First-principles data

- orthorhombic BaLa2O4 (Pnma, No. 62), (001) face: the study of adsorption in HSE06 (starting from r2SCAN's structures) E_ads(F) from HSE06 0.55 eV
- MgHfO3 (R-3), (0001) surface, slab: large: the study of adsorption in HSE06 (starting from r2SCAN's structures) E_ads(F) from HSE06 2.137 eV